bare Ru(0001) versus amorphous Si3N4 with surface densities of 4.3 nm⁻² NH2 and 4.3 nm⁻² NH, initial uptake of bis(ethylcyclopentadienyl)ruthenium after the inhibitor benzaldehyde (100 Pa; a full layer wherever it stays), at 10 Pa precursor by transition-state theory on optB88-vdW//r2SCAN+rVV10 (no better than guessing on published processes) (remark: r2SCAN+rVV10 missed its lab check on sticking probabilities; first steps on ideal surfaces, not a film's selectivity; one patch of a glass that a learned potential made; the slab has a lower form; this approach missed its lab check on selectivity; uptake on Ru(0001) is rough; uptake on Si3N4 is rough) -> orders of magnitude by which uptake on Ru(0001) is faster than on Si3N4 at 150 °C 5.3, orders of magnitude by which uptake on Ru(0001) is faster than on Si3N4 at 250 °C 4.3, orders of magnitude by which uptake on Ru(0001) is faster than on Si3N4 at 350 °C 3.6